Calculated properties

PET-OMat-S (machine-learned potential) predicts that WNiP2 (space group P-3m1, no. 164) has a ΔEf of -0.39 eV atom⁻¹. LDA gives CuIrNiAl (space group R3m, no. 160) (remark: doubtful: it includes the strain energy of another functional's geometry) a ΔEf of -0.18 eV atom⁻¹.